DFT results

the reaction HCHO* → HCO* + H* on Rh(111) precovered with 1.9 (MeCp) per nm² (1.57 nm² cell) was studied in harmonic transition-state theory on optB88-vdW//rev-vdW-DF2 (remark: the same calculation in rev-vdW-DF2 missed its lab check on clean surfaces' barriers; any barrier to entering the layer is left out), where its log10(s$_{r}$) at 300 °C, with s$_{r}$ the reactive sticking coefficient without blocking by the layer equals 0.0.
the reaction Si$_{2}$H$_{6}$* → SiH$_{3}$SiH$_{2}$* + H* on Si-terminated Mo$_{3}$Si(110) precovered with 3.7 N(CH$_{3}$)$_{2}$ per nm² (in-plane cell area 1.35 nm²) was studied in harmonic transition-state theory on RPBE//rev-vdW-DF2 (remark: the saddle has no imaginary mode on a rigid slab; the layer rearranges into a higher form than its reference, and a lower one may exist; the search may have missed a lower arrangement of the layer), where its log10(s$_{r}$) at 300 °C, with s$_{r}$ the reactive sticking coefficient without blocking by the layer equals -3.7.
adsorbed HCOOH splitting into adsorbed HCO and OH on Ir(111) predosed with 1.2 (EtCp) per nm² (in-plane cell area 1.61 nm²) was studied in harmonic transition-state theory on optB88-vdW//rev-vdW-DF2 (remark: the same calculation in rev-vdW-DF2 missed its lab check on clean surfaces' barriers; any barrier to entering the layer is left out), where its log10(s$_{r}$) at 300 °C, with s$_{r}$ the reactive sticking coefficient without blocking by the layer equals -1.5.
adsorbed HCOOH splitting into adsorbed HCO and OH on Ru(10-15) predosed with 1.8 (EtCp) per nm² (in-plane cell area 1.69 nm²) was studied in harmonic transition-state theory on rev-vdW-DF2 (remark: this method missed its lab check on clean surfaces' barriers; any barrier to entering the layer is left out), where its log10(s$_{r}$) at 300 °C, with s$_{r}$ the reactive sticking coefficient without blocking by the layer equals 0.0.
Within harmonic transition-state theory on rev-vdW-DF2, the reaction MoO2I2* → MoOI2* + O* on Mo(110) precovered with 5.3 I per nm² (1.12 nm² cell) (remark: this method missed its lab check on clean surfaces' barriers; the barrier may be too high, as the path starts above the reactants' lowest state; the layer rearranges into a higher form than its reference, and a lower one may exist; may be too fast, as any rise to the separated fragments isn't counted) is found to have a log10(s$_{r}$) at 300 °C, with s$_{r}$ the reactive sticking coefficient without blocking by the layer of 0.0.
the reaction NbCl$_{5}$* → NbCl$_{4}$* + Cl* on Si-terminated NbSi$_{2}$(10-12) precovered with 3.3 N(CH$_{3}$)$_{2}$ per nm² (in-plane cell area 1.53 nm²) was studied in harmonic transition-state theory on rev-vdW-DF2 (remark: this method missed its lab check on clean surfaces' barriers; the saddle has no imaginary mode on a rigid slab; the surface itself rearranges; the layer rearranges into a higher form than its reference, and a lower one may exist; the search may have missed a lower arrangement of the layer; may be too fast, as any rise to the separated fragments isn't counted), where its log10(s$_{r}$) at 300 °C, with s$_{r}$ the reactive sticking coefficient without blocking by the layer equals 0.0.
the reaction Si2Cl6* → 2 SiCl3* on Si-terminated tetragonal MoSi2(112) precovered with 16.9 Si per nm² (in-plane cell area 1.24 nm²) was studied in harmonic transition-state theory on RPBE//rev-vdW-DF2 (remark: the layer has a lower arrangement that the search missed; the surface itself rearranges; counts from the reactant's rearranged layer; a lower path, on which other bonds change too, may exist; DFT didn't follow the whole path; may be too fast, as any rise to the separated fragments isn't counted), where its log10 of the reaction probability per gas-surface collision at 300 °C equals -18.9.
the reaction Ru(dmbd)(CO)3* → Ru(dmbd)(CO)2* + CO* on Al-terminated RuAl(100) precovered with 1.9 CH3CH(CH2)CH3 per nm² (1.61 nm² cell, dmbd: 2,3-dimethylbutadiene) was studied in harmonic transition-state theory on RPBE//rev-vdW-DF2 (remark: the saddle has no imaginary mode on a rigid slab; any barrier to entering the layer is left out; may be too fast, as any rise to the separated fragments isn't counted), where its log10(s$_{r}$) at 300 °C, with s$_{r}$ the reactive sticking coefficient without blocking by the layer equals -17.3.
the elementary step SiH$_{2}$Cl$_{2}$* → SiH$_{2}$Cl* + Cl* on Si-terminated WSi$_{2}$(112) (tetragonal phase) at an initial Cl* coverage of 8.0 nm⁻² (in-plane cell area 1.24 nm²) was studied in harmonic transition-state theory on optB88-vdW//rev-vdW-DF2 (remark: the same calculation in rev-vdW-DF2 missed its lab check on clean surfaces' barriers; the layer has a lower arrangement that the search missed; the barrier may be too high, as the path starts above the reactants' lowest state; the surface itself rearranges; counts from the reactant's rearranged layer; the top may be too high, as its layer is in a higher form than the reactant's; may include a further rebuilding of the surface), where its log10(s$_{r}$) at 300 °C, with s$_{r}$ the reactive sticking coefficient without blocking by the layer equals -19.6.
Within harmonic transition-state theory on rev-vdW-DF2, AlH(CH$_{3}$)$_{2}$* decomposition to Al(CH$_{3}$)$_{2}$* + H* over Al/Sc-terminated Al$_{3}$Sc(111) with 10.3 atoms/nm² of predeposited scandium (in-plane cell area 1.16 nm²) (remark: this method missed its lab check on clean surfaces' barriers) is found to have a log10 of the reaction probability per gas-surface collision at 300 °C of 0.0.
the reaction Cu(P(CH3)3)(Cp)* → Cu(cyclo[CCHCHCHCH])(P(CH3)3)* + H* on Al-terminated θ-CuAl2(001) precovered with 3.3 (Cp) per nm² (in-plane cell area 1.83 nm²) was studied in harmonic transition-state theory on RPBE//rev-vdW-DF2 (remark: the surface itself rearranges; the layer rearranges into a higher form than its reference, and a lower one may exist; the search may have missed a lower arrangement of the layer; any barrier to entering the layer is left out; may be too fast, as any rise to the separated fragments isn't counted), where its log10(s$_{r}$) at 300 °C, with s$_{r}$ the reactive sticking coefficient without blocking by the layer equals -29.8.
Within harmonic transition-state theory on optB88-vdW//rev-vdW-DF2, the reaction Si3H8* → SiH3SiHSiH3* + H* on Si-terminated MnP-type RhSi(011) (axes b < a < c) precovered with 4.4 PF3 per nm² (in-plane cell area 1.58 nm²) (remark: the same calculation in rev-vdW-DF2 missed its lab check on clean surfaces' barriers) is found to have a log10(s$_{r}$) at 300 °C, with s$_{r}$ the reactive sticking coefficient without blocking by the layer of -7.0.